According to r²SCAN+rVV10, tetragonal (P4mm) PbTiO3(001) sandwiched between short-circuited Au(001) electrodes (N = 17 cation planes, PbO-terminated, fcc Au with the film's in-plane lattice constant, sharp-interface single-domain model, plane 1 at the interface the polarization vector points away from) (remark: not checked against measurements; the electrode is strained by up to 5.7%) has an out-of-plane component of the cation–anion relative polar displacement for cation layer 13 of 0.31 Å, an out-of-plane component of the cation–anion relative polar displacement for cation layer 14 of 0.25 Å, an out-of-plane component of the cation–anion relative polar displacement for cation layer 15 of 0.31 Å, an out-of-plane component of the cation–anion relative polar displacement for cation layer 16 of 0.24 Å and an out-of-plane component of the cation–anion relative polar displacement for cation layer 17 of 0.33 Å.

At the G0W0@ωB97X-D3(BJ)//ωB97X-D3(BJ) level, gaseous C2F3Br (name: bromotrifluoroethylene) (remark: not checked against measurements) shows a vertical ionization energy from occupied level 11 (counted from the HOMO, degenerate levels as one) of 20.5 eV, a vertical ionization energy from occupied level 12 (counted from the HOMO, degenerate levels as one) of 22.0 eV, a vertical ionization energy from occupied level 13 (counted from the HOMO, degenerate levels as one) of 25.0 eV, a vertical ionization energy from occupied level 14 (counted from the HOMO, degenerate levels as one) of 27.1 eV, a vertical ionization energy from occupied level 15 (counted from the HOMO, degenerate levels as one) of 39.0 eV and a vertical ionization energy from occupied level 16 (counted from the HOMO, degenerate levels as one) of 40.6 eV.

At the r²SCAN+rVV10 level, an O atom (bonded to C, and to Si of the surface) of intact adsorbed acetic acid on bare Si(111), with adatoms and rest atoms (2×2) (coverage 0.65 per nm²) (remark: the real surface's full reconstruction is left out; at best metastable, as a reacted form is lower; a bond of the surface opens) shows a d(O–C) of 1.43 Å, an O–Si bond length to the surface of 1.66 Å and a height h above the top non-H atom of the adsorbate-free slab of 1.0 Å.

At the r²SCAN+rVV10 with PBEsol's Born charges and ε∞ level, a perovskite cell of 8 CaTiO3 units with co-substitution of 4 Ca by Na and 4 Ti by Nb (one stress-free quasi-random supercell, space group: P1, pseudocubic axes: a ≤ b ≤ c, single domain, temperature: 0 K, strain: fixed) (remark: this method missed its lab check; the perovskite cell's tilts and polarity may come from its cation order; seems to include a switch that may be irreversible; the cell is polar, so this may be a frozen ferroelectric's response; its force constants are noisier than usual; r2SCAN+rVV10 overestimates undoped CaTiO3's permittivity) shows a field-induced polarization along a at 1 MV/cm (softer sense) of 20.80 μC cm⁻² and a W_st (1 MV/cm, E ∥ a, softer sense) of 9.18 J/cm³.

According to r2SCAN, interstitial Ir in amorphous SiOCN containing 11% H (defect charge 0, ensemble average over cells) (remark: the glass is a bond-switching model) has a Bader charge of iridium (Ir) at the saddle point of the diffusion hop of -0.20 e, a net spin moment at the transition state of migration of 1 Bohr magnetons, a NN distance of Ir (migration transition state, TS) of 2.05 Å and an E_strain(TS) of the amorphous host, migration of 1.08 eV.

At the harmonic transition-state theory on RPBE//rev-vdW-DF2 level, the reaction Ti(CH3CH(CH3)O)4* → Ti(CH3CH(CH3)O)3(CH3C(CH3)O)* + H* on Si-terminated C54-TiSi2(111) precovered with 7.7 CH3 per nm² (periodic surface cell of 1.82 square nanometres) (remark: the surface itself rearranges; a lower path may have been missed; may be too fast, as any rise to the separated fragments isn't counted) shows a log10 of the reactive sticking probability at 300 °C, assuming no blocking by the layer of -31.9.

At the HSE06-D3(BJ)//r²SCAN+rVV10 level, the etch step (*C)2CH2 → the surface without it + CH2(g) (CH2 leaving; once the site has reacted with 1 H2) on H-saturated diamond(111) with every topmost C atom capped by one H (lateral cell size: 0.88 nm²) (remark: r2SCAN+rVV10 missed its lab check on barriers; a spin crossing wasn't calculated; the path was followed in a higher electronic state) shows a ΔE‡ of 4.46 eV, an E(TS) − E(adsorbed products) of 0.42 eV and a largest forward energy span between any two states of the reaction profile, including desorption of 4.46 eV.

At the PBEsol level, the band of the antisymmetric Al-O stretch of O bonded to two Al and Hf (mixed with the skeletal bend at Hf bonded to Cl and three O; 3 modes per cell) at the reacting site after the step O-H* + (O)2HfCl2* → (O)3HfCl* + HCl (earlier: HfCl4 binds at O-H and loses Cl as HCl, then the grafted group loses Cl as HCl to another O-H) on (0001)-oriented α-Al2O3 with a hydroxylated surface (15.3 bridging OH sites/nm²) (slab model with a cell area of 1.4 nm²) (remark: such values missed their lab check in r2SCAN+rVV10; the product may have lower forms; less sure, as it couples to atoms that were held) shows an intensity-weighted mean harmonic frequency of 619 1/cm.

According to CCSD(T)//ωB97X-D3(BJ), the gas-phase dissociative electron attachment e⁻ + WCl4(OH) → WCl3(OH)⁻ + Cl (remark: not checked against measurements) has a thermochemical threshold E_th(0 K) of 1.02 eV.

At the PBEsol ΔSCF on r²SCAN+rVV10 geometries level, a surface Zr atom (bonded to 6 O, and to C of the adsorbate; 0.8 Å below the adsorbate-free surface's top heavy atom) beside intact adsorbed InMe3 on bare m-ZrO2(-111) surface (adsorbate coverage of 0.75 per nm²) (remark: its lab check passed, but had no case like this; its calibration, in a metal, may not carry over; less sure for a transition metal in a compound) shows a BE(Zr 3d5/2) relative to E_vac of the surface prior to adsorption (single-line experimental calibration) of 186.45 eV.

According to HSE06, Be on Al's site next to Mg on Al's site in wurtzite AlN in P63mc (charge -1, spin 1/2, about Cs symmetry, nucleus: Mg with 4 N at 1.98 to 2.20 Å, part of the defect, 2.2 Å from the atom with the most spin) (remark: the isotropic part lacks core polarization) has a principal value of A(²⁵Mg) with the lowest magnitude of -0.55 MHz, a magnesium-25 hyperfine interaction along the principal axis of second-strongest coupling of 6.07 MHz and a largest-magnitude ²⁵Mg A-tensor eigenvalue of 6.08 MHz.

According to r²SCAN+rVV10, one N2 molecule in amorphous-phase GeS2 (in the limiting constriction of one cell, whose centre lies 2.48 Å from the nearest atom of the undistorted network, shortest contact 2.76 Å for N···S) (remark: not checked against measurements; a learned potential made the glass; one of the path's saddles is unconfirmed, so the barrier may be too low) has an E_a for permeation (highest transition state on the easiest route through the glass vs. the free gas) of 0.50 eV, a diffusion activation energy E_D (maximum along the most favourable pathway through the glass, measured from the most stable site) of 0.71 eV and a ZPE correction to the permeation barrier of 0.04 eV.